Calculated properties

r2SCAN run on CoNi2 (P2_1/m) finished: mean Bader charge (Co) = 0.13 e, mean Bader charge (Ni) = -0.07 e
r2SCAN run on CaAgW2O8 (P-1) finished: sizes of spin moments (with spin-orbit coupling, Ag) = 0.39 μB
HSE06 run on MgPd5Au2 (Pbam) finished: calculated band gap = 0.00 eV
r2SCAN run on La2Ag3Ga4Al (P-4m2) finished: quadrupole coupling size (Al) = 5.23 MHz, highest NQR line (Al) = 1.57 MHz
r2SCAN run on BaMg2GaGe (I4mm) finished: colour CIELAB (L*) = 74, colour CIELAB (a*) = 6, colour CIELAB (b*) = 0.00, colour CIELAB (C*) = 6
r2SCAN+rVV10 run on 4H-SnSe2 (P63mc) finished: electron density of states mass = 0.70 m_e, effective density of conduction states at 300 K = 1.5e+19 per cm³, distance to the next conduction band = 0.40 eV, hole mass = 1.4 m_e, hole density of states mass = 6.2 m_e, effective density of valence states at 300 K = 3.9e+20 per cm³
r2SCAN+U shifted to the HSE06 gap run on Mn2TeO6 (Pbcm) finished: calculated onset above band gap = 0.31 eV, onset of direct absorption at 10 per μm = 2.16 eV, direct absorption at 589 nm = 6.7 per μm, efficiency of an ideal solar cell 0.5 μm thick by direct absorption = 18.9 %
r2SCAN run on PdZnAl3 (Cmce) finished: states at the Fermi level per eV per atom of its element (Pd 4d) = 0.073, states at the Fermi level per eV per atom of its element (Zn 3d) = 0.009, states at the Fermi level per eV per atom of its element (Al 3p) = 0.25
r2SCAN run on TlGeAsO6 (P312) finished: quadrupole coupling size (O) = 7.59 MHz, highest NQR line (O) = 2.20 MHz
r2SCAN+rVV10 run on C15H10KNO5 (P2_1) finished: elastic constant (C44) = 5.1 GPa, elastic constant (C55) = 16.4 GPa, elastic constant (C66) = 5.6 GPa, elastic constant (C15) = -4.7 GPa, elastic constant (C25) = -2.3 GPa, elastic constant (C35) = -5.7 GPa
r2SCAN+U+rVV10 run on CuPdBr4 (C2/m) finished: field gradient Vzz (Cu) = -8.38 ×10²¹ V/m², field gradient's asymmetry (Cu) = 0.05, quadrupole coupling size (Cu) = 44.6 MHz, highest NQR line (Cu) = 22.3 MHz
r2SCAN+rVV10 run on CaAu2SnS4 (I222) finished: electron mass within layers = 0.35 m_e, electron density of states mass = 0.51 m_e, effective density of conduction states at 300 K = 9.1e+18 per cm³, distance to the next conduction band = 1.13 eV, hole mass = 0.66 m_e, hole mass within layers = 0.75 m_e
r2SCAN run on HfTaMo2 (P4/mmm) finished: interband ε2 (3 eV) = 16, interband ε2 (5 eV) = 14
r2SCAN run on Nb3CuAl3Si2 (P-62m) finished: mean Bader basin volume (Nb) = 15.6 Å³, mean Bader basin volume (Cu) = 21.5 Å³, mean Bader basin volume (Al) = 7.3 Å³, mean Bader basin volume (Si) = 21.5 Å³
r2SCAN run on Ca2Ni4Ge3Sb (P-4m2), 121Sb Mössbauer resonance finished: isomer shift against InSb (Sb) = 1.33 mm/s, quadrupole coupling (Sb) = 8.79 mm/s, field gradient Vzz (Sb) = -20.0 ×10²¹ V/m², field gradient's asymmetry (Sb) = 0.00
r2SCAN+rVV10 shifted to the HSE06 gap run on K2MgGeSe4 (I-42m) finished: refractive index at 589 nm (across c) = 2.30, refractive index at 589 nm (along c) = 2.45
r2SCAN+rVV10 run on C14H8N6Ni2 (C2/c) finished: electron mass (at 20° from [10−1]) = 2.0 m_e, electron mass (at 12° from [101]) = 3.0 m_e, electron mass (along b) = 4.1 m_e
r2SCAN run on Pr3UO6Cl3 (P6_3/m) finished: field gradient Vzz (U) = -106 ×10²¹ V/m², field gradient's asymmetry (U) = 0.00, field gradient Vzz (O) = 1.14 ×10²¹ V/m², field gradient's asymmetry (O) = 0.19, quadrupole coupling size (O) = 0.707 MHz, highest NQR line (O) = 0.211 MHz
r2SCAN run on TaNbRhAu (P4mm) finished: formation energy = -0.30 eV per atom
r2SCAN run on Sc4AuGaO (Cmcm) finished: resistivity times mean free path along worst axis = 82.8 ×10⁻¹⁶ Ω m²
r2SCAN+rVV10 run on RbNaCaCl4 (Imma) finished: electron mass (along c) = 0.50 m_e, electron mass (along a) = 0.50 m_e, electron mass (along b) = 0.52 m_e
r2SCAN+rVV10 shifted to the HSE06 gap run on Cs2CeBr4Cl2 (C2/m) finished: refractive index at long wavelengths = 1.87, electronic permittivity = 3.51, refractive index at 589 nm = 1.97, birefringence at long wavelengths = 0.074, birefringence at 589 nm = 0.117, onset of direct absorption at 1 per μm = 2.82 eV
r2SCAN run on Ca3CuAu3 (C2/m) finished: mean Bader basin volume (Ca) = 14.6 Å³, mean Bader basin volume (Cu) = 18.3 Å³, mean Bader basin volume (Au) = 33.6 Å³
r2SCAN run on Ca4Ag5Si3 (Cm) finished: volume = 21.2 Å³ per atom